Calculated properties

Formula & Symmetry & System & Method & Remark & Griffith work of fracture after relaxation (both fracture surfaces together) [J/m²] \\
\hline
cubic Cu (copper) & Fm-3m, no. 225 & (111) cleavage with Ag replacing Cu atoms at the fracture plane, Ag areal density 2.01 nm⁻², i.e. 1 per 9 in-plane primitive cells, uncharged cell, interlayer spacing 2.06 Å at the cut & RPBE on rescaled r2SCAN geometries & not checked against measurements & 2.08 \\